formula & symmetry & theory & spacing between the uppermost valence band and the next one of like spin [eV] \\
\hline
Ba$_2$LaMnSe$_5$ & Cmc2$_1$ & r²SCAN+rVV10 & 0.00 \\
Al$_4$V$_2$O$_9$ & P-3c1 & r²SCAN+U & 0.00 \\